Simulation summary

## cobalt aluminide (CoAl) in C2/m
DFT (PBE) results
mean density of states in a window of roughly ±0.2 eV centred on E$_F$: 0.690 states/eV per atom
spin polarization around the Fermi energy: -24.77 %
maximum spin magnetic moment on a single atom: 0.555 μB

## HgCr2S4 in Fd-3m, -3% uniaxial strain along [110]
WC results
remark: doubtful: the k-mesh, or the interpolation on it, may be too coarse
net magnetic moment μ: 0.85 Bohr magnetons per atom
experiment: unstrained HgCr2S4 (spinel, Fd-3m): saturation moment per atom = 0.757 μB (4 K)

## WO3 in Pbca, +2% uniaxial strain along [001]
LAK results
remark: doubtful
electron band mass: 0.41 m_0
experiment: unstrained WO3 (P21/c): electron mass = 0.9 m_e (298 K, approximate value)

## ordered InTe$_{0.5}$Se$_{0.25}$S$_{0.25}$ in P3m1, P3m1 ordering, 0% unlike pairs
PBE+D3(BJ) results
relative energy taking the P3m1 atomic ordering with 25% unlike-species pairs as zero: -1.531 meV per atom

## V$_3$BiSb in R$\bar{3}$m, (0001) plane strained biaxially by +1%
DFT (PBEsol) results
mean density of states in a window of roughly ±0.2 eV centred on E$_F$: 1.193 states/eV per atom
elastic strain energy: 2.338 meV per atom
direction-averaged in-plane stress σ$_{ip}$ (positive for tension): 1.841 GPa

## Ir2TlPb2 in P-3m1
DFT (PBEsol) results
remark: without LO-TO splitting
top zone-centre optical mode: 148 cm-1

## BiSb$_3$Se$_3$Te$_3$, nanosheet
HSE06@PBE results
electron affinity: 4.47 eV

## HfWCN in R3m, at 10 GPa
DFT (PBE) results
mean density of states in a window of roughly ±0.2 eV centred on E$_F$: 0.301 states/eV per atom
mean magnitude of the group velocity on the Fermi surface: 6.646 10⁵ m/s

## AgCuHgI$_4$ in P222, (100) plane strained biaxially by +1.6%
DFT (PBE) results
theoretical VBM–CBM gap: 0.55 eV

## Ba$_2$TiSnO$_6$ in P4/mmm
HSEsol results
theoretical VBM–CBM gap: 3.07 eV

## K$_2$PbSnH$_6$ in P4/mmm
PET-MAD-S 1.6 (machine-learned potential) results
bulk elastic modulus: 26 GPa

## LaErPAs in R3m
SevenNet-0 (machine-learned potential) results
Hill-averaged shear modulus G$_H$: 35.06 GPa
Young's modulus (Voigt–Reuss–Hill average): 90.84 GPa
elastic stiffness constant C$_{11}$: 118.2 GPa
elastic stiffness constant C$_{12}$: 47.04 GPa
elastic stiffness constant C$_{13}$: 56.07 GPa
elastic stiffness constant C$_{33}$: 110.8 GPa